crystal; symmetry; case; theory; net spin on all the O atoms [electrons]; net spin on all the Si atoms [electrons]; net spin on all the Tc atoms [electrons]
α-quartz silica; P3_221, No. 154; technetium substitutional on silicon (TcSi), charge state -1, total spin 2, approximate point group C2; DD-PBE0 on HSE06 geometries; 0.62; 0.04; 3.34